First-principles data

We ran HSE on Ti2Sn2Te3SSe4 (space group P1) (+1.2% shear strain between [010] and [001]) and found that its calculated energy band gap is 0.93 eV.